[SCAN] NbSn2PtTe4Se4 [No. 10]: DOS within ~0.4 eV of EF = 0.449 states/eV per atom
[DFT (r2SCAN)] ordered Cs1.5KLi0.5Bi [No. 166] (remark: doubtful): harmonic average of the effective mass of holes over crystal directions = 1.566 m0
[r²SCAN+rVV10] LaNiGe2 (001) [No. 62], t_film = 5.2 Å: E_surf = 1.4 J/m^2
[BEEF-vdW] ordered Ge1.5Si5.5C [No. 1]: DOS within ~0.4 eV of EF = 0.097 states/eV per atom